Computed values

Task: estimate the DFT-PBEsol result for Re5Si (Cmmm).
Answer: lowest zone-center optical phonon frequency (negative if imaginary) 52.27 1/cm

Task: estimate the DFT-r2SCAN result for AgCaAs2 (P4/nmm) (remark: doubtful: it relaxed to a cell whose proportions differ from the given one's by over 8%).
Answer: lowest zone-center optical phonon frequency (negative if imaginary) -254.8 1/cm

Task: estimate the SevenNet-0 (machine-learned potential) result for WP4 (C2/c).
Answer: lowest zone-center optical phonon frequency (negative if imaginary) 36.38 1/cm

Q: What does DFT-PBEsol give for Sn2Cu3Pd3 (Pmmm)?
A: The lowest zone-center optical phonon frequency (negative if imaginary) is 76.37 1/cm.

Task: estimate the PET-MAD-S 1.6 (machine-learned potential) result for PbSnCaSrTe4 (P2/m).
Answer: lowest zone-center optical phonon frequency (negative if imaginary) 39.04 1/cm

Task: estimate the DFT-PBEsol result for ZnAgCr4O8 (F-43m).
Answer: lowest zone-center optical phonon frequency (negative if imaginary) 115.2 1/cm

Task: estimate the DFT-PBEsol result for ordered In0.25Ga0.25Al0.5Sb (P222).
Answer: lowest zone-center optical phonon frequency (negative if imaginary) 12.42 1/cm

Q: What does SevenNet-0 (machine-learned potential) give for W3Pt2 (P63/mmc)?
A: The lowest zone-center optical phonon frequency (negative if imaginary) is 41.76 1/cm.

Task: estimate the PET-MAD-S 1.6+D3(BJ) (machine-learned potential) result for RbPbAs (P63mc).
Answer: lowest zone-center optical phonon frequency (negative if imaginary) 32.62 1/cm

Q: What does PET-OMat-S (machine-learned potential) give for Cr4Mn2CAs (P-3m1)?
A: The lowest zone-center optical phonon frequency (negative if imaginary) is 27.30 1/cm.

Q: What does PET-OMat-S (machine-learned potential) give for Sc5Ga3N8 (Cmmm)?
A: The lowest zone-center optical phonon frequency (negative if imaginary) is 59.00 1/cm.

Q: What does SevenNet-l3i5 (machine-learned potential) give for LaKO2 (P6_3/mmc)?
A: The lowest zone-center optical phonon frequency (negative if imaginary) is 35.07 1/cm.

Q: What does PET-OMAD-S (machine-learned potential) give for Pb4ZnS3Se2 (I4/mmm)?
A: The lowest zone-center optical phonon frequency (negative if imaginary) is -144.7 1/cm.

Q: What does DFT-PBEsol give for GaCr5V6 (Immm)?
A: The lowest zone-center optical phonon frequency (negative if imaginary) is 151.7 1/cm.

Task: estimate the SevenNet-l3i5 (machine-learned potential) result for NaBaVF6 (P312).
Answer: lowest zone-center optical phonon frequency (negative if imaginary) 46.67 1/cm

Task: estimate the DFT-PBEsol result for PbFe2Si (P4/mmm).
Answer: lowest zone-center optical phonon frequency (negative if imaginary) 49.88 1/cm

Task: estimate the MACE-MPA-0 (machine-learned potential) result for Al2Hf2C3 (C2/m).
Answer: lowest zone-center optical phonon frequency (negative if imaginary) 90.34 1/cm

Task: estimate the DFT (LDA) result for TiIrGa (P63/mmc).
Answer: lowest zone-center optical phonon frequency (negative if imaginary) 45.97 1/cm

Q: What does PET-OMat-S (machine-learned potential) give for SrTeSe2 (P4mm)?
A: The lowest zone-center optical phonon frequency (negative if imaginary) is 43.35 1/cm.

Task: estimate the MACE-MPA-0 (machine-learned potential) result for MgLaNi2Sn2 (P-3m1).
Answer: lowest zone-center optical phonon frequency (negative if imaginary) 75.91 1/cm

Q: What does rVV10 give for Mn6GaGe (P4/mmm) (remark: not the ground state)?
A: The lowest zone-center optical phonon frequency (negative if imaginary) is 127.5 1/cm.

Q: What does DFT-PBEsol give for N-Nb2O5 (+3% biaxial strain in the (100) plane, other dimensions held)?
A: The lowest zone-center optical phonon frequency (negative if imaginary) is -264.3 1/cm.

Q: What does DFT-r2SCAN give for MoSrTeO6 (P312)?
A: The lowest zone-center optical phonon frequency (negative if imaginary) is -204.2 1/cm.

Task: estimate the DFT-r2SCAN result for UCdO4 (R-3m) (+4.5% biaxial strain in the (0001) plane, other dimensions held).
Answer: lowest zone-center optical phonon frequency (negative if imaginary) 67.47 1/cm, orientationally averaged electronic relative permittivity εr,∞ 6.316, orientationally averaged refractive index in the long-wavelength limit 2.513 and signed birefringence (nε − nω) -0.285

Task: estimate the MACE-MPA-0+D3(BJ) (machine-learned potential) result for C14H12N2S4 (P-1) (at 2 GPa).
Answer: lowest zone-center optical phonon frequency (negative if imaginary) 50.23 1/cm

Q: What does CHGNet 0.3.0 (machine-learned potential) give for NiCdOS (P4/nmm)?
A: The lowest zone-center optical phonon frequency (negative if imaginary) is -41.70 1/cm.

Task: estimate the PET-MAD-S 1.6 (machine-learned potential) result for YTaPb (P4/nmm).
Answer: lowest zone-center optical phonon frequency (negative if imaginary) 55.00 1/cm

Q: What does DFT-PBEsol give for LaCsO2 (R-3m)?
A: The lowest zone-center optical phonon frequency (negative if imaginary) is 42.23 1/cm.

Q: What does SevenNet-0+D3(BJ) (machine-learned potential) give for C6H6Ga2F2O4 (P-1)?
A: The lowest zone-center optical phonon frequency (negative if imaginary) is 56.96 1/cm.

Task: estimate the BEEF-vdW result for PbMgSe2 (P4/mmm).
Answer: lowest zone-center optical phonon frequency (negative if imaginary) -88.49 1/cm

Q: What does PET-OMat-S (machine-learned potential) give for Pt3Co (P4/mmm)?
A: The lowest zone-center optical phonon frequency (negative if imaginary) is 77.57 1/cm.

Task: estimate the DFT-PBEsol result for CuBaTeF (P4/nmm).
Answer: lowest zone-center optical phonon frequency (negative if imaginary) -34.04 1/cm